Computed values

## Ni₂₀Zn₂GaB₆ (#225)
DFT (PBE) results
largest spin moment on one atom: 0.000 μB

## CdNiCl₄ (#12), +2.4% axial strain in the [010] direction
LDA (VWN)+U results
largest spin moment on one atom: 1.721 μB

## iron(II) sulfide (FeS) (#119)
DFT-LDA results
largest spin moment on one atom: 0.000 μB
measured: FeS (hexagonal): ordered moment 4 μB (for Fe, neutron diffraction)

## La3CrSnO8 (Cmcm)
DFT (r2SCAN) results
largest spin moment on one atom: 0.980 μB